Calculated properties

| Crystal | Space group | Theory | Remark | Energy relative to the composition-weighted average of ZrH2 and ZrO2 in their Fm-3m forms [meV per atom] |
|---|---|---|---|---|
| Zr2HO3 | Pn-3m | WC | doubtful: it includes the strain energy of another functional's geometry | 188.5 |